BaCaLa (space group P4/nmm), neutral La vacancy, 24-atom cell, from the pure elements | PET-OMAD-S (machine-learned potential) (remark: doubtful: it relaxed to a cell whose proportions differ from the given one's by over 8%) | E_f 0.78 eV
Zr₁₀Si₇ (space group #162), hafnium-for-zirconium substitution (site 1 of 3), 1-in-30 replacement | r²SCAN+rVV10 | mean density of states in a window of roughly ±0.4 eV centred on E_F 0.560 states/eV per atom
GaBiTe₂ (space group #166), (101̄0) facet, 6.3 Å slab | LDA (remark: doubtful: it includes the strain energy of another functional's geometry) | surface energy σ 0.56 J m-2
MgCu₂SiS₄ (space group #31), cadmium-for-magnesium substitution, 1-in-4 replacement | r²SCAN | lattice parameter a 7.555 Å | cell parameter along the b axis 6.417 Å | length of lattice vector c 6.187 Å | average of the 4 shortest interatomic distances from the doping site 2.542 Å | per-atom volume change ΔV/V_0 1.044 %